Calculated properties

We ran DFT-r2SCAN on hexagonal V3InC2 (space group P6_3/mmc, #194) and found that its theoretical band gap is 0.00 eV. We ran DFT-HSE06 on monoclinic C2H10N2O12S4Zn3 (space group C2/c, #15) and found that its theoretical band gap is 6.32 eV. We ran GW (G0W0 from r²SCAN) on AgZrF5 (space group Immm) and found that its theoretical band gap is 6.58 eV. We ran r²SCAN+rVV10 on monoclinic RbLaSiSe4 (space group P2_1/m, #11) and found that its theoretical band gap is 2.45 eV. When FeRu5Al4 (space group P4/mmm) is calculated with DFT-HSE06, the theoretical band gap is 0.00 eV. We ran DFT-HSE06 on monoclinic Rb2Ba2US6 (space group C2/m, #12) and found that its theoretical band gap is 2.40 eV. When Ca2MnN3 (space group Cmce) is calculated with DFT-r2SCAN, the theoretical band gap is 0.54 eV. We ran DFT-r2SCAN on monoclinic Rh4Sn3Te (space group Pm, #6) and found that its theoretical band gap is 0.00 eV. When trigonal AlH4 (space group P-31m, #162) is calculated with DFT-HSE06, the theoretical band gap is 5.19 eV. We ran DFT-HSE06 on RbMnVI6 (space group C2) and found that its theoretical band gap is 1.61 eV. When tetragonal ZnFe2F6 (space group P4_2/mnm, #136) is calculated with DFT-HSE06, the theoretical band gap is 3.24 eV. When triclinic C8H16N2O12Se2V2 (space group P-1, #2) is calculated with r²SCAN+rVV10, the theoretical band gap is 1.80 eV. When tetragonal zirconium orthogermanate (space group I4_1/a, #88) is calculated with DFT-HSE06, the theoretical band gap is 5.78 eV. We ran DFT-HSE06 on monoclinic CsIn4Cl5 (space group C2/m, #12) and found that its theoretical band gap is 2.60 eV. When trigonal LaMgAuP2 (space group P3m1, #156) is calculated with DFT-HSE06, the theoretical band gap is 0.84 eV. We ran DFT-r2SCAN on trigonal K3Cu2ZnF9 (space group P-3m1, #164) and found that its theoretical band gap is 0.00 eV.